When a recoiling Se atom in WSe2 (2H polytype, bonded to 3 W, 150-atom cell at 0 K, at r2SCAN+rVV10's lattice, kicked along [-1 0.04 0.96 0.42], 4° from pointing at a bonded neighbour, on a line that passes 0.2 Å from the W atom 2.5 Å ahead, one trajectory after a recoil of 35.7 eV) is calculated with r2SCAN molecular dynamics, the E_kin of the PKA at 60.85 fs is 6.54 eV, the E_kin of the PKA at 94.2 fs is 2.72 eV, the E_kin of the PKA at 138.57 fs is 0.35 eV, the E_kin of the PKA at 208.58 fs is 1.20 eV, the E_kin of the PKA at 309.62 fs is 0.90 eV and the E_kin of the PKA at 465.83 fs is 1.06 eV. When a primary knock-on nitrogen atom in Si2N2O (sinoite structure, axes c < b < a, bonded to 3 Si, 200-atom cell at 0 K, kicked about 3° off the line of one of its bonds, towards that neighbour, 3° from pointing at a bonded neighbour, 167° from the c axis, on a line that passes 0.1 Å from the Si atom 1.7 Å ahead, one trajectory after a recoil of 74 eV) is calculated with r2SCAN molecular dynamics, the E_kin of the PKA at 2.48 fs is 40.41 eV, the E_kin of the PKA at 3.66 fs is 4.19 eV, the E_kin of the PKA at 5.24 fs is 7.10 eV, the E_kin of the PKA at 8.16 fs is 14.32 eV, the E_kin of the PKA at 11.78 fs is 14.17 eV and the E_kin of the PKA at 17.74 fs is 12.58 eV. When a recoiling Al atom in AlN (P63mc) (wurtzite structure, bonded to 4 N, 192-atom cell at 0 K, kicked about 3° off [0001], 3° from pointing at a bonded neighbour, on a line that passes 0.1 Å from the N atom 1.9 Å ahead, one trajectory after a recoil of 106 eV) is calculated with r2SCAN molecular dynamics, the E_kin of the PKA at 405.05 fs is 0.05 eV and the E_kin of the PKA at 608.88 fs is 0.12 eV. We ran r2SCAN molecular dynamics on a primary knock-on antimony atom in cubic GaSb (F-43m) (bonded to 4 Ga, 144-atom cell at 0 K, kicked along [0.32 -0.48 1], 26° from pointing at a bonded neighbour, on a line that passes 1.2 Å from the Ga atom 2.4 Å ahead, one trajectory after a recoil of 11.9 eV) and found that its E_kin of the PKA at 7.81 fs is 11.28 eV, its E_kin of the PKA at 10.47 fs is 10.74 eV, its E_kin of the PKA at 16.02 fs is 9.06 eV, its E_kin of the PKA at 25.61 fs is 5.48 eV, its E_kin of the PKA at 33.56 fs is 3.69 eV and its E_kin of the PKA at 52.68 fs is 2.25 eV. We ran r2SCAN molecular dynamics on a recoiling N atom in BN (F-43m) (bonded to 4 B, 184-atom cell at 0 K, kicked along [0.32 -0.48 1], 26° from pointing at a bonded neighbour, on a line that passes 0.6 Å from the N atom 4.4 Å ahead, one trajectory after a recoil of 56.3 eV) and found that its E_kin of the PKA at 2.43 fs is 43.99 eV, its E_kin of the PKA at 3.7 fs is 29.94 eV, its E_kin of the PKA at 5.16 fs is 24.47 eV, its E_kin of the PKA at 8.13 fs is 21.11 eV, its E_kin of the PKA at 11.37 fs is 13.53 eV and its E_kin of the PKA at 17.13 fs is 4.37 eV. When a primary knock-on aluminum atom in cubic AlSb (F-43m) (bonded to 4 Sb, 144-atom cell at 0 K, kicked about 3° off [111], 3° from pointing at a bonded neighbour, on a line that passes 0.1 Å from the Sb atom 2.7 Å ahead, one trajectory after a recoil of 13.1 eV) is calculated with r2SCAN molecular dynamics, the E_kin of the PKA at 408.19 fs is 0.08 eV, the E_kin of the PKA at 607.85 fs is 0.01 eV and the E_kin of the PKA at 914.64 fs is 0.01 eV.